Computed values

Q: What does DFT (r2SCAN) give for half-Heusler MnIrSb (F4̄3m, No. 216)?
A: The mass per unit volume is 10.72 g/cm^3, the ΔE vs. competing phases is 32 meV atom⁻¹, the cohesive energy is 4.69 eV/atom and the density of states at the Fermi level is 0.52 per eV per atom.

Q: What does r²SCAN+rVV10 give for CsRb₂VSe₃S (Pnma, No. 62)?
A: The ΔE vs. competing phases is 9 meV atom⁻¹ and the cohesive energy is 3.65 eV/atom.

Task: estimate the DFT (r2SCAN) result for the (100) surface of Zn15PdTe15 (Pmm2).
Answer: surface formation energy 0.28 J m-2

Q: What does RPBE give for the (10-10) surface of LiNi16Si24Te8 (P-3m1) (slab: large) (remark: relaxed again to a volume 8% larger than its try's)?
A: The E_ads(H) from RPBE is -0.34 eV.